Calculated properties

- gas-phase silylation WH2Cp2 + SiHCl3 → WH(SiCl3)Cp2 + H2: ωB97X-D3(BJ) length of the new tungsten–silicon bond in the first reaction product 2.47 Å, Mayer bond order of the new W-Si bond in the first product 0.98, first product's Hirshfeld charge on tungsten 0.15 e, length of the new H-H bond in the second product 0.76 Å, Mayer bond order of the new H-H bond in the second product 1.00